r²SCAN gives NpInMg$_{2}$O$_{6}$ (#146) an effective density of valence states at 300 K of 1e+21 per cm³, a distance to the next valence band of its spin of 0.48 eV and a distance to the valence top of the other spin of 1.72 eV. r²SCAN shifted to the HSE06 gap gives Rb3Ac3ZrO8 (R-3m) a refractive index at 589 nm (across c) of 1.89 and a refractive index at 589 nm (along c) of 1.78. r²SCAN gives ZnNi (#12) a states at the Fermi level per eV per atom of its element (Ni 3d) of 0.65 and a states at the Fermi level per eV per atom of its element (Zn 3d) of 0.010. r²SCAN gives Y3Co8Zn (R3m) a magnetic moment of 0.85 μB/atom. r²SCAN gives La3Rh4Sb4 (Immm) an absorption of a small sphere in water (400 to 700 nm) of 15 μm²/μm³ and an absorption of a small sphere in water (700 to 1350 nm) of 5.5 μm²/μm³. r²SCAN predicts that AgCu$_{7}$ (#2) has an interband ε2 (0.5 eV) of 7.5, an interband ε2 (0.75 eV) of 2.0, an interband ε2 (1 eV) of 0.81, an interband ε2 (1.25 eV) of 0.42, an interband ε2 (1.5 eV) of 0.29 and an interband ε2 (2 eV) of 7.0. r²SCAN+rVV10 predicts that C$_{8}$H$_{15}$NO$_{6}$ (#4) has an electrons per atom (filled shells, N 2p) of 3.7 and a band centre from the valence band top (filled shells, N 2p) of -5.45 eV. r²SCAN gives GaAuPt$_{6}$ (#123) a bulk modulus of 239 GPa. r²SCAN gives Zn$_{2}$Mg$_{10}$Ba (#69) a reflectance (450 nm) of 79 %, a reflectance (550 nm) of 80 %, a reflectance (633 nm) of 80 % and a reflectance (650 nm) of 80 %. r²SCAN + SOC gives NbTaO$_{5}$ (#9) a valence spin splitting of 0.00 meV, a conduction spin splitting of 11 meV and a conduction spin splitting coefficient α of 0.12 eV Å. r²SCAN+rVV10 predicts that C$_{6}$H$_{13}$N$_{3}$O$_{11}$P$_{2}$Zn$_{2}$ (#2) has a mean Bader charge (N) of -1.29 e, a mean Bader charge (H) of 0.40 e, a mean Bader charge (Zn) of 1.40 e, a mean Bader charge (C) of 0.68 e, a mean Bader charge (P) of 3.88 e and a mean Bader charge (O) of -1.45 e. r²SCAN+rVV10 gives Sn$_{3}$Sb$_{2}$As (#139) a volume of 26.9 Å³/atom.